{"formula": "C", "sg": "Fd-3m", "case": "shear displacement of 1/2[110] across the (001) slip plane, between atomic planes 0.89 Å apart", "xc": "r2SCAN", "remark": "not checked against measurements", "γ_usf with in-plane atomic positions held fixed and relaxation along the plane normal [mJ/m²]": 15858, "u_max/u_slip on the γ-line, with relaxation only perpendicular to the slip plane": 0.5, "maximum restoring stress, relaxation along the plane normal only [GPa]": 271.34}
{"formula": "BAs", "sg": "F-43m", "case": "shear displacement of 1/2[1-10] across the (111) slip plane, in the shuffle set, under 2% compressive biaxial strain in the plane", "xc": "PBEsol on r2SCAN geometries", "remark": "not checked against measurements", "γ_usf with in-plane atomic positions held fixed and relaxation along the plane normal [mJ/m²]": 2928}
{"formula": "CdS", "sg": "P6₃mc", "case": "shear displacement of 1/3[-12-10] across the (10-10) slip plane, between atomic planes 2.40 Å apart", "xc": "PBEsol on r2SCAN geometries", "remark": "not checked against measurements", "γ_us (normal and lateral relaxation) [mJ/m²]": 548}
{"formula": "SiC", "sg": "P6₃mc", "case": "shear displacement of 1/3[2-1-10] across the (0001) slip plane, in the shuffle set", "xc": "PBEsol on r2SCAN geometries", "remark": "not checked against measurements", "γ_us (normal and lateral relaxation) [mJ/m²]": 3573}
{"formula": "CoSi₂", "sg": "Fm-3m", "case": "shear displacement of 1/2[1-10] across the (111) slip plane, between atomic planes 1.52 Å apart, under 3% tensile strain along the plane's normal, counting the work against that constant stress", "xc": "r2SCAN", "remark": "not checked against measurements", "γ_usf with in-plane atomic positions held fixed and relaxation along the plane normal [mJ/m²]": 1723, "u_max/u_slip on the γ-line, with relaxation only perpendicular to the slip plane": 0.5, "maximum restoring stress, relaxation along the plane normal only [GPa]": 15.58}
{"formula": "InP", "sg": "F-43m", "case": "slip by 1/6[11-2] on (111), in the glide set, under 2% compressive biaxial strain in the plane", "xc": "LDA on r2SCAN geometries", "remark": "not checked against measurements", "γ_usf with in-plane atomic positions held fixed and relaxation along the plane normal [mJ/m²]": 1239, "generalised stacking fault energy at complete slip, with relaxation restricted to the normal direction [mJ/m²]": 19.7}
{"formula": "Sc", "sg": "P6₃/mmc", "case": "shear displacement of 1/3[-12-10] across the (10-11) slip plane", "xc": "LDA on r2SCAN geometries", "remark": "not checked against measurements", "γ_us (normal and lateral relaxation) [mJ/m²]": 530}
{"formula": "GaP", "sg": "P6₃mc", "case": "[0001](10-10) slip, between atomic planes 2.22 Å apart", "xc": "r2SCAN", "remark": "not checked against measurements", "γ_usf with in-plane atomic positions held fixed and relaxation along the plane normal [mJ/m²]": 1848, "u_max/u_slip on the γ-line, with relaxation only perpendicular to the slip plane": 0.27, "maximum restoring stress, relaxation along the plane normal only [GPa]": 15.53}